Calculated properties

Within rVV10, PdTa2Se6 (C2/m) is found to have a density of electronic states g(E) within roughly 0.4 eV on either side of the Fermi level of 0.200 states/eV per atom.

Within vdW-DF3-opt2, BiMo6Se8 (R-3) is found to have a density of electronic states g(E) within roughly 0.4 eV on either side of the Fermi level of 0.412 states/eV per atom.

CuIr2Ti (P4/mmm) was studied in TM, where its density of electronic states g(E) within roughly 0.4 eV on either side of the Fermi level equals 0.733 states/eV per atom.

Within r2SCAN, a C-for-N substitution in GaCo3N (R-3m) (1/7 substitution) is found to have a density of electronic states g(E) within roughly 0.4 eV on either side of the Fermi level of 0.401 states/eV per atom, a spin polarisation near the Fermi level of -40.20 %, a net magnetic moment of the simulation cell (spin only) of 23.11 Bohr magnetons and a highest spin moment of any atom of 1.122 Bohr magnetons.

Within HISS, a neutral Ag vacancy (site 3 of 3) in La4PdAg3 (Pmm2) (32-atom cell) is found to have a density of electronic states g(E) within roughly 0.4 eV on either side of the Fermi level of 0.798 states/eV per atom.

Within HSE03, AlCuNiZr (P-3m1) is found to have a density of electronic states g(E) within roughly 0.4 eV on either side of the Fermi level of 0.437 states/eV per atom.

Within PBEsol, Zr3Co2Cu3 (P31m) is found to have a density of electronic states g(E) within roughly 0.4 eV on either side of the Fermi level of 0.818 states/eV per atom.

A Pb-for-Zr substitution (15-fold site) in AlZr3S (Cmcm) (1/18 substitution) was studied in HSE06, where its density of electronic states g(E) within roughly 0.4 eV on either side of the Fermi level equals 0.416 states/eV per atom.